r2SCAN+rVV10 run on amorphous InGaZnO4 with 6.9 × 10¹⁴ OH groups/cm², reaction O-H* + GaEt3 → O-GaEt2* + C2H6 (first ligand exchange), 1.16 nm² supercell (remark: one patch of a glass that a learned potential made) finished: ZPE contribution to E_a (from the adsorbed state) = -0.11 eV, ZPE correction to the TS energy (relative to separated reactants) = -0.10 eV, ΔZPE_ads (pre-reaction state) = 0.00 eV, zero-point energy correction to the reaction energy (separated reactants to separated products) = 0.03 eV
r2SCAN+rVV10 run on clean MgO(100), reaction WF6 → WF5* + F* (dissociative adsorption), 1.41 nm² surface cell finished: ZPE(TS) − ZPE(adsorbed state) = -0.02 eV, ZPE correction to the transition state energy, referenced to the separated reactants = 0.04 eV, zero-point vibrational contribution to ΔE_ads in the pre-reaction state = 0.06 eV, zero-point vibrational contribution to the energy of reaction, with the separated reactants as the zero of energy and the product as the final state = 0.03 eV
r2SCAN+rVV10 run on α-cristobalite SiO2(101) slab terminated by 4.9 single Si–OH groups per nm² of surface, etch step (*O)3Si(NH2) + HF(g) + H2O(g) → (*O)2SiF(NH2) + *OH + H2O(g) (HF breaking the Si-O back bond, with H2O as the proton's relay), 1.63 nm² surface cell (remark: a proton is already shared or passed in the adsorbed state; other bonds change too) finished: zero-point vibrational energy (ZPVE) correction to the barrier height from the adsorbed state = 0.05 eV, ZPE contribution to E_coads of both molecules before reaction = 0.17 eV
r2SCAN+rVV10 run on clean GaN(10-10), reaction NH3(g) → NH2* + H* (dissociative adsorption; NH2 goes to the In atom and H to the N atom) at two bonded surface atoms (bare In and bare N), 1.32 nm² cell finished: ZPE(TS) − ZPE(adsorbed state) = -0.13 eV, ZPE correction to the transition state energy, referenced to the separated reactants = -0.03 eV, zero-point vibrational contribution to ΔE_ads in the pre-reaction state = 0.10 eV, zero-point vibrational contribution to the energy of reaction, with the separated reactants as the zero of energy and the product as the final state = 0.06 eV
r2SCAN+rVV10 run on clean AlAs(110), reaction GeH4(g) → GeH3* + H* (dissociative adsorption; GeH3 goes to the Al atom and H to the As atom) at two bonded surface atoms (bare Al and bare As), 1.36 nm² cell finished: ZPE contribution to E_a (from the adsorbed state) = -0.08 eV, ZPE correction to the TS energy (relative to separated reactants) = -0.05 eV, ΔZPE_ads (pre-reaction state) = 0.03 eV, zero-point correction to the overall reaction energy from separated reactants to product = 0.00 eV
r2SCAN+rVV10 run on hydroxylated monoclinic-phase HfO2(-111) at 2.3 terminal OH, 2.3 bridging OH and 2.3 H2O per nm², reaction O-H* + SiCl4 → O-SiCl3* + HCl (first ligand exchange), 1.31 nm² supercell (remark: other bonds change too; the saddle covers only part of the step) finished: ZPE contribution to E_a (from the adsorbed state) = -0.05 eV, ZPE correction to the TS energy (relative to separated reactants) = -0.02 eV
r2SCAN+rVV10 run on bare rutile TiO2(110), ligand transfer O* + Htfac → O-H* + tfac* (tfac = trifluoroacetylacetonate), which hands tfac to a top Ti atom (originally bonded to 5 O), 1.15 nm² cell (remark: sensitive to the slab's thickness) finished: ΔE_ZPE for the barrier measured from the adsorbed state = -0.03 eV, ZPE correction to the transition-state energy (vs. separated reactants) = -0.02 eV, change in zero-point energy on adsorption, before reaction = 0.01 eV, difference in zero-point vibrational energy between the product and the separated reactants = -0.03 eV
r2SCAN+rVV10 run on unpassivated Ge(100) p(2×2) surface with buckled dimers, reaction InMe2* → InMe* + Me* (further dissociation; following InMe3 → InMe2* + Me*; the grafted In is bonded to two Ge of the surface), 1.28 nm² surface cell finished: zero-point energy correction to the activation energy = -0.02 eV, difference in zero-point energy between products and reactants (products minus reactants) = 0.02 eV